Calculated properties

We ran r2SCAN on Gd2Ni7 [R-3m] and found that its bulk modulus B is 146 GPa.
We ran r2SCAN on GaO$_5$ScSr$_2$ [Ima2] and found that its bulk modulus B is 123 GPa.
We ran r2SCAN on BPt$_8$Y$_2$ [Amm2] and found that its bulk modulus B is 184 GPa.
We ran PBEsol on Heusler MgPd$_2$Sb and found that its bulk modulus B is 123 GPa.
We ran r2SCAN+U+rVV10 on CuO$_4$V [Imma] and found that its bulk modulus B is 106 GPa.
We ran r2SCAN on Ge$_{12}$Ni$_{19}$ [C2] and found that its bulk modulus B is 172 GPa.
When Li2Ba2In [P4/mbm] is calculated with r2SCAN, the bulk modulus B is 16 GPa.
We ran r2SCAN+rVV10 on La$_{10}$O$_3$Sn$_4$ [I4/mmm] and found that its bulk modulus B is 71 GPa.
We ran r2SCAN on Ti5Si2C3 [R-3m] and found that its bulk modulus B is 185 GPa.
When Sc7Ir2Te2 [Imm2] is calculated with PBEsol, the bulk modulus B is 88 GPa.
When C$_2$HfNb [R$\bar{3}$m] is calculated with r2SCAN, the bulk modulus B is 280 GPa.
When nickel metavanadate (NiV$_2$O$_6$) [C2/c] is calculated with r2SCAN+U, the bulk modulus B is 71 GPa.